DFT results

formula & symmetry & system & functional & remark & result \\
\hline
amorphous oxide with a metal composition of In:Ga:Zn = 1:3:2 & - & Ga atom (bonded to 4 O at 1.84 to 1.85 Å), defect-free, melt-quenched sample 7 & r²SCAN with semicore states & such values missed their lab check; a learned potential made the glass & ⁷¹Ga C_Q 10.3 MHz \\
Cu native-oxide surrogate, Cu$_{2}$O(100) with 5.6 bridging OH per square nanometer & - & reaction Hf(OiPr)4 → Hf(OiPr)3* + OiPr* (with further changes of bonds; Hf(OiPr)4 = tetraisopropoxohafnium), surface cell area 1.43 nm² & r²SCAN+rVV10 & this method missed its lab check on barriers; a lower path may exist; crowded by its periodic images; includes a rearrangement of the surface & activation energy E$_{a}$ referenced to the adsorbed state 1.08 eV \\
isolated Zr adatom on the bare TiN(100) surface & - & - & transition-state theory on rev-vdW-DF2 with r²SCAN+rVV10's prefactor & the same calculation in r2SCAN+rVV10 missed its lab check on barriers; the program warned about an electronic state & site-to-site jump frequency per path along the easiest direction at 25 °C 1.4e+09 s⁻¹; site-to-site jump frequency per path along the easiest direction at 100 °C 5.7e+09 s⁻¹; site-to-site jump frequency per path along the easiest direction at 250 °C 2.8e+10 s⁻¹; site-to-site jump frequency per path along the easiest direction at 400 °C 6.8e+10 s⁻¹ \\
free pair of neutral phosphorus and rubidium atoms & - & lowest-energy electronic solution found, head-on encounter, energy as E$_{CM}$ & scalar-relativistic MP2 & not checked against measurements & minimum approach distance at an energy of 1000 eV 0.521 Å; minimum approach distance at an energy of 3000 eV 0.343 Å \\
OH-terminated α-cristobalite SiO$_{2}$(101) with 4.9 single Si-OH groups per nm² & - & band of the skeletal bend at C bonded to Mo and O (mixed with the skeletal bend at Mo bonded to five C and O; antisymmetric Mo-C stretch of C bonded to Mo and O; the 4th highest in wavenumber of 4 such; 5 modes per cell) at the reacting site after the step Mo(CO)6 → Mo(CO)5* + CO, 1.6 nm² surface cell & rev-vdW-DF2 & not checked against measurements; the product may have lower forms; less sure, as it couples to atoms that were held & infrared band strength per cell for out-of-plane polarisation 22 km/mol \\
a-Al$_{2}$O$_{3}$ (7.2 OH/nm²) & - & reaction OH* + CF3C2H4SH → C3H4F3S* + H2O, 1.11 nm² slab cell, gas phase at 10 Pa & transition-state theory on r²SCAN+rVV10 & this method missed its lab check on sticking probabilities; a lower path may exist; one patch of a glass that a learned potential made; the slab has a lower form & common logarithm of the net per-site reaction rate in s⁻¹ at 150 °C, competition from other reactions ignored -2.0; common logarithm of the net per-site reaction rate in s⁻¹ at 250 °C, competition from other reactions ignored -2.0; common logarithm of the net per-site reaction rate in s⁻¹ at 350 °C, competition from other reactions ignored -2.0; common logarithm of the net per-site reaction rate in s⁻¹ at 450 °C, competition from other reactions ignored -1.9 \\
oxygen vacancy with 2 incorporated hydrogen atoms near the interface of amorphous HfO$_{2}$ on amorphous InGaZn$_{4}$O$_{7}$ & - & 1.0 Å into the a-HfO$_{2}$ from interface 1 & HISS & one site in one model; not checked against measurements & binding energy of 2 H relative to free atoms (positive = bound), in charge state +1 before and after 4.21 eV; binding energy of 2 H relative to free atoms (positive = bound), in charge state 0 before and after 5.76 eV \\
gaseous AlEt & - & name: ethylaluminium & binary-encounter-Bethe (BEB) theory on Hartree-Fock orbitals with an ωB97M-V threshold & not checked against measurements & Maxwell-averaged electron ionisation rate coefficient ⟨σv⟩ at T$_{e}$ = 2 eV 1e-15 m³/s; Maxwell-averaged electron ionisation rate coefficient ⟨σv⟩ at T$_{e}$ = 3 eV 5.2e-15 m³/s; Maxwell-averaged electron ionisation rate coefficient ⟨σv⟩ at T$_{e}$ = 5 eV 2.3e-14 m³/s; Maxwell-averaged electron ionisation rate coefficient ⟨σv⟩ at T$_{e}$ = 10 eV 8.9e-14 m³/s \\
one V atom on free-standing monolayer 1H-MoS2 with O in place of one S of the upper face & - & - & RPBE on r²SCAN+rVV10 geometries & not checked against measurements; assumes that the spin changes freely & penetration barrier from above, relative to the landing site 2.45 eV; out-of-plane diffusion barrier across the sheet from the bottom side, from the landing site 2.34 eV \\
surface-fluorinated bixbyite In$_{2}$O$_{3}$(111) (F coverage: 3.4 atoms/nm²) & - & ligand transfer F* + SOCl2 → Cl* + SOFCl, which hands Cl to a top In atom (originally bonded to 3 O and 3 F), 1.78 nm² supercell & transition-state theory on HSE06-D3(BJ)//r²SCAN+rVV10 & r2SCAN+rVV10 missed its lab check on barriers; a higher saddle may lie on the way; the barrier may be largely the molecule's release from another site; the products lie above the transition state & common logarithm of the reaction frequency per free site in s⁻¹ at 150 °C, gas supplied at 1 Torr -5.3; common logarithm of the reaction frequency per free site in s⁻¹ at 250 °C, gas supplied at 1 Torr -4.2; common logarithm of the reaction frequency per free site in s⁻¹ at 350 °C, gas supplied at 1 Torr -3.5; log10(k/s⁻¹) from the adsorbed state at 150 °C -3.7; log10(k/s⁻¹) from the adsorbed state at 250 °C -0.6; log10(k/s⁻¹) from the adsorbed state at 350 °C 1.5 \\
a shorted capacitor of polar (Pca21) Hf0.5Zr0.5O2 (001) between Si-ended CoSi2(001) electrodes & - & 8 cation planes thick, ordered alloy, fluorite-type CoSi2 strained to fit the film, abrupt single-domain model, polarization counted from cubic fluorite, planes counted from the interface that the polarization points away from & r²SCAN+rVV10 & not checked against measurements; the electrode is strained by up to 5.1% & layer-resolved density of states at E$_{F}$ for cation layer 7 0.0048 per eV per cation; layer-resolved density of states at E$_{F}$ for cation layer 8 0.14 per eV per cation \\
intermetallic Al$_{3}$Sc & Pm$\bar{3}$m & free-standing (111) nanofilm (thickness 0.71 nm), 3-atomic-layer slab, ordered H adsorption on the top side at a coverage of 3.5 × 10¹⁴ atoms/cm², conduction along [10$\bar{1}$] at 300 K & PBEsol on rescaled r²SCAN geometries & not checked against measurements & G$_{ball}$/W 3.21 G₀/nm; ballistic electrical conductance divided by cross-section area 0.352 ×10¹⁵ S/m²; ballistic conductance per area normalized to the bulk value 0.611; conductivity normalised by its bulk value at the same constant τ 0.320; G$_{bal}$/G$_{bal}$,clean along the same crystal direction 1.06 \\
IrAl & Pm-3m & Co on Ir's site & RPBE & - & m$_{loc}$(Co defect), sign relative to the total moment of the cell 1.12 Bohr magnetons \\
adsorbed H on the Cl-saturated Si(111) surface, one Cl per surface Si atom & - & 0.87 adsorbates per nm² & rev-vdW-DF2//r²SCAN+rVV10 & not checked against measurements; at best metastable, as a reacted form is lower in r2SCAN+rVV10; a bond of the surface opens & electronic adsorption energy ΔE$_{ads}$, exothermic negative -0.65 eV; adsorption energy E$_{ads}$, with ½ E(H$_{2}$) as the adsorbate reference 1.78 eV \\
gas-phase ion-pair formation e⁻ + LaCl3(OMe2) → LaCl2(OMe2)⁺ + Cl⁻ + e⁻ & - & - & PBE0-D3(BJ)//ωB97X-D3(BJ) & not checked against measurements & thermochemical threshold at 0 K 7.03 eV \\
periodically repeated stack of (100)-oriented TiO$_{2}$ and SiO$_{2}$ layers on a common anatase lattice & - & 1 and 1 cation planes in turn, stress-free, space group P21/m, the ideal anatase cell's axes & DFT-LDA & the same calculation in PBEsol on the r2SCAN+rVV10 structure missed its lab check & ion-clamped dielectric constant in the a direction 4.92; electronic dielectric constant ε$_{∞}$ along b 5.05; ε$_{∞}$ (E ∥ c) 4.73 \\
decomposition of surface-bound CH$_{3}$NH$_{2}$ to surface-bound CH$_{2}$NH$_{2}$ and hydrogen adatom on Ru(10$\bar{1}$5) & - & - & rev-vdW-DF2 & not checked against measurements & surface reaction energy ΔE, each adsorbate in its own cell -0.44 eV \\
the gas-phase ion-pair formation e⁻ + Ni(PMe3) → Ni⁻ + PMe3⁺ + e⁻ & - & - & PBE0-D3(BJ)//ωB97X-D3(BJ) & not checked against measurements; the double hybrid and the other functionals disagree; a ground state's spin is unsure & thermochemical threshold at 0 K 7.63 eV \\
pristine hexagonal La$_{2}$O$_{3}$(0001) & - & etch step HBr(g) → Br (on 2 La) + H (on 1 O) (HBr splitting its H-Br bond, starting over La and O), 1.20 nm² supercell & ωB97M-V//r²SCAN+rVV10 & not checked against measurements & reactant adsorption energy before reaction (negative means binding) -0.30 eV; ΔE$_{rxn}$ (separated reactants → product) -2.13 eV \\
cubic BN & - & $\mathrm{C_{N}}$ & r²SCAN & - & net atomic charge of C from Bader analysis, defect charge state -1 -2.63 e \\
intermetallic Al$_{2}$Ti & Cmmm & $\mathrm{Ti_{Al}}$, Wyckoff 2d Al site, lattice parameter a smaller than b & r²SCAN & it's magnetic in only some functionals & Ω$_{rel}$ (supercell size: 216 sites) 4.3 Å^3; distance from the point-defect atom to the closest titanium atom 2.78 Å; Bader charge on the Ti point-defect atom 0.73 e; m$_{loc}$(Ti defect), sign relative to the total moment of the cell 1.00 Bohr magnetons \\
a-InGaO (In:Ga = 3:1) & - & In atom (neighbours O at 2.10, 2.11, 2.17, 2.19 and 2.44 Å; nearest metal In at 3.23 Å; 3.72 Å from the defect) at an O vacancy (charge +1; the missing O was bonded to 4 In; nearest metals In at 2.0 Å, In at 2.2 Å, In at 2.3 Å, In at 3.0 Å and Ga at 3.2 Å) & r²SCAN & not checked against measurements; a learned potential made the glass; it may ionize in a larger cell; this method's Ga and In couplings were 30 to 70% too small in two measured radicals; the isotropic part lacks core polarization; this form is never the stable one in HSE06 & ¹¹⁵In Fermi contact hyperfine coupling 179 MHz; ¹¹⁵In hyperfine coupling tensor principal component (smallest in magnitude) 178 MHz; A$_{mid}$(¹¹⁵In) (hyperfine principal value of intermediate magnitude) 178 MHz; A$_{max}$(¹¹⁵In) (hyperfine principal value of largest magnitude) 181 MHz \\
InGaZnO$_{4}$ (amorphous) & - & O atom (bonded to 1 In, 2 Ga and 1 Zn at 1.87 to 2.19 Å), defect-free, melt-quenched sample 6 & LAK on r²SCAN geometries & such values missed their lab check; a learned potential made the glass; the sign means little, as η is near 1 & C_Q (e²qQ/h) of ¹⁷O 2.00 MHz \\
a parallel bilayer of HfS2 on H-MoTe2 sliding from AbA BcA to AbA CaB stacking & - & sites lettered from the bottom, anions in capitals, strained to a common lattice & DFT-LDA & not checked against measurements; rough, as the gap is nearly or fully closed & Δ(V$_{vac}$,top − V$_{vac}$,bottom) 13.1 mV; switchable out-of-plane polarization P_2D (half the absolute change in dipole per area) 0.058 pC/m; sliding barrier (out of AbA BcA stacking) 47.68 meV per unit cell; sliding barrier per area (out of AbA BcA stacking) 4.466 meV/Å²; activation energy for sliding away from AbA CaB stacking 0.89 meV per unit cell; peak interlayer shear stress (out of AbA BcA stacking) 753 MPa \\